Computed values

With ωB97X-D3(BJ), we obtain for gaseous AlCl3(NH3)⁺ (doublet, cation of: amminetrichloroaluminium) a maximum Hirshfeld spin population on a single Cl atom of 0.49 and a Hirshfeld spin population of the ammine ligand of 0.00. With ωB97X-D3(BJ), we obtain for gaseous SiCl3(OtBu)⁻ (doublet, anion of: (tert-butoxy)trichlorosilane) a maximum Hirshfeld spin population on a single Cl atom of 0.19 and a net spin population on the t-butoxy moiety from Hirshfeld partitioning of 0.05. With ωB97X-D3(BJ), we obtain for gaseous HfCl4(thf)⁻ (doublet, anion of: tetrachloro(tetrahydrofuran)hafnium) a maximum Hirshfeld spin population on a single Cl atom of 0.07 and a Hirshfeld spin population on the tetrahydrofuran ligand of 0.07. With ωB97X-D3(BJ), we obtain for gaseous NbCl4(NHMe)⁻ (doublet, anion of: tetrachloro(methylamido)niobium) a maximum Hirshfeld spin population on a single Cl atom of 0.06 and a Hirshfeld spin population on the methylamido ligand of 0.05. Calculations on gaseous ZrCl3(Me-amd)⁻ (doublet, anion of: trichloro(N,N'-dimethylacetamidinato)zirconium) with ωB97X-D3(BJ) yield a maximum Hirshfeld spin population on a single Cl atom of 0.05 and a Hirshfeld spin population on the N,N'-dimethylacetamidinato ligand of 0.12. Calculations on gaseous GeCl3(dmp)⁻ (doublet, anion of: trichloro(3-dimethylaminopropyl)germane) with ωB97X-D3(BJ) yield a maximum Hirshfeld spin population on a single Cl atom of 0.17 and a Hirshfeld spin population on the 3-dimethylaminopropyl ligand of 0.11. Calculations on gaseous SiCl3Br⁻ (doublet, anion of: bromotrichlorosilane) with ωB97X-D3(BJ) yield a maximum Hirshfeld spin population on a single Cl atom of 0.18 and a Hirshfeld Nα − Nβ for the Br atom of 0.25. With ωB97X-D3(BJ), we obtain for gaseous SiCl3(OSiMe3)⁻ (doublet, anion of: trichloro(trimethylsiloxy)silane) a maximum Hirshfeld spin population on a single Cl atom of 0.19 and a Hirshfeld spin population on the trimethylsiloxo ligand of 0.03. With ωB97X-D3(BJ), we obtain for gaseous GeCl3(OiPr)⁻ (doublet, anion of: trichloro(isopropoxy)germane) a maximum Hirshfeld spin population on a single Cl atom of 0.23 and a Hirshfeld spin population of the OiPr group of 0.04. With ωB97X-D3(BJ), we obtain for gaseous WCl5(SMe2) (name: pentachloro(dimethyl sulfide)tungsten) a maximum Hirshfeld spin population on a single Cl atom of 0.09 and a Hirshfeld spin population on the dimethyl sulfide ligand of 0.02. With ωB97X-D3(BJ), we obtain for gaseous WCl5(OiPr)⁻ (doublet, anion of: pentachloro(isopropoxo)tungsten) a maximum Hirshfeld spin population on a single Cl atom of 0.06 and a Hirshfeld spin population of the OiPr group of -0.02. With ωB97X-D3(BJ), we obtain for gaseous TaCl4(NMe2)⁻ (doublet, anion of: tetrachloro(dimethylamido)tantalum) a maximum Hirshfeld spin population on a single Cl atom of 0.06 and a spin population (Hirshfeld) on N(CH3)2 of 0.07. With ωB97X-D3(BJ), we obtain for gaseous SiCl3(OH)⁺ (doublet, cation of: trichloro(hydroxy)silane) a maximum Hirshfeld spin population on a single Cl atom of 0.49 and a Hirshfeld spin population on the hydroxo ligand of 0.00. With ωB97X-D3(BJ), we obtain for gaseous HfCl3(Me-amd)⁻ (doublet, anion of: trichloro(N,N'-dimethylacetamidinato)hafnium) a maximum Hirshfeld spin population on a single Cl atom of 0.02 and a Hirshfeld spin population on the N,N'-dimethylacetamidinato ligand of 0.84. With ωB97X-D3(BJ), we obtain for gaseous AlCl2(NiPr2)⁻ (doublet, anion of: dichloro(diisopropylamido)aluminium) a maximum Hirshfeld spin population on a single Cl atom of 0.08 and a Hirshfeld spin population on the diisopropylamido ligand of 0.12. Calculations on gaseous TaCl5(AsH3)⁻ (doublet, anion of: (arsine)pentachlorotantalum) with ωB97X-D3(BJ) yield a maximum Hirshfeld spin population on a single Cl atom of 0.07 and a Hirshfeld spin population on the arsine ligand of 0.04. With ωB97X-D3(BJ), we obtain for gaseous WCl4(OH) (name: tetrachloro(hydroxo)tungsten) a maximum Hirshfeld spin population on a single Cl atom of 0.08 and a Hirshfeld spin population on the hydroxo ligand of -0.01. With ωB97X-D3(BJ), we obtain for gaseous MoCl5(OMe2) (name: pentachloro(dimethyl ether)molybdenum) a maximum Hirshfeld spin population on a single Cl atom of 0.07 and a Hirshfeld spin population on the dimethyl ether ligand of 0.01. Calculations on gaseous TiCl3(O2CH)⁻ (doublet, anion of: trichloro(formato)titanium) with ωB97X-D3(BJ) yield a maximum Hirshfeld spin population on a single Cl atom of 0.03 and a Hirshfeld spin population on the formato ligand of 0.03. With ωB97X-D3(BJ), we obtain for gaseous AsCl2(SH)⁻ (doublet, anion of: dichloro(sulfanyl)arsine) a maximum Hirshfeld spin population on a single Cl atom of 0.05 and a Hirshfeld spin population on the sulfanyl ligand of 0.13. With ωB97X-D3(BJ), we obtain for gaseous MoCl5(NHMe)⁻ (doublet, anion of: pentachloro(methylamido)molybdenum) a maximum Hirshfeld spin population on a single Cl atom of 0.07 and a Hirshfeld spin population on the methylamido ligand of -0.08. With ωB97X-D3(BJ), we obtain for gaseous MoCl3(OMe)⁻ (quartet, anion of: trichloro(methoxo)molybdenum) a maximum Hirshfeld spin population on a single Cl atom of 0.14 and a Hirshfeld spin on the OMe ligand of 0.11. With ωB97X-D3(BJ), we obtain for gaseous ZrCl4(OMe2)⁺ (doublet, cation of: tetrachloro(dimethyl ether)zirconium) a maximum Hirshfeld spin population on a single Cl atom of 0.53 and a Hirshfeld spin population on the dimethyl ether ligand of 0.00. Calculations on gaseous SnCl3(StBu)⁻ (doublet, anion of: (tert-butanethiolato)trichlorotin) with ωB97X-D3(BJ) yield a maximum Hirshfeld spin population on a single Cl atom of 0.20 and a Hirshfeld spin population on the tert-butanethiolato ligand of 0.11. With ωB97X-D3(BJ), we obtain for gaseous GeCl4(NHMe2)⁻ (doublet, anion of: tetrachloro(dimethylamine)germanium) a maximum Hirshfeld spin population on a single Cl atom of 0.18 and a Hirshfeld spin population on the dimethylamine ligand of 0.09. Calculations on gaseous TaCl4(SMe)⁺ (doublet, cation of: tetrachloro(methanethiolato)tantalum) with ωB97X-D3(BJ) yield a maximum Hirshfeld spin population on a single Cl atom of 0.03 and a Hirshfeld spin population on the methanethiolato ligand of 0.93. With ωB97X-D3(BJ), we obtain for gaseous SiCl3(NiPr2)⁻ (doublet, anion of: trichloro(diisopropylamino)silane) a maximum Hirshfeld spin population on a single Cl atom of 0.20 and a Hirshfeld spin population on the diisopropylamido ligand of 0.07. Calculations on gaseous LaCl3(SMe2)⁻ (doublet, anion of: trichloro(dimethyl sulfide)lanthanum) with ωB97X-D3(BJ) yield a maximum Hirshfeld spin population on a single Cl atom of 0.02 and a Hirshfeld spin population on the dimethyl sulfide ligand of 0.12. With ωB97X-D3(BJ), we obtain for gaseous TaCl4(NSi2H6)⁺ (doublet, cation of: tetrachloro(disilylamido)tantalum) a maximum Hirshfeld spin population on a single Cl atom of 0.09 and a Hirshfeld spin population on the disilylamido ligand of 0.85. Calculations on gaseous TiCl2(NH3)⁻ (doublet, anion of: amminedichlorotitanium) with ωB97X-D3(BJ) (remark: a ground state's spin is unsure) yield a maximum Hirshfeld spin population on a single Cl atom of 0.02 and a Hirshfeld spin population of the ammine ligand of -0.45. Calculations on gaseous ZrCl3(OAc)⁺ (doublet, cation of: (acetato)trichlorozirconium) with ωB97X-D3(BJ) yield a maximum Hirshfeld spin population on a single Cl atom of 0.50 and a Hirshfeld spin population on the acetato ligand of 0.00. With ωB97X-D3(BJ), we obtain for gaseous SiCl2(SMe) (name: dichloro(methanethiolato)silicon) a maximum Hirshfeld spin population on a single Cl atom of 0.11 and a Hirshfeld spin population on the methanethiolato ligand of 0.17.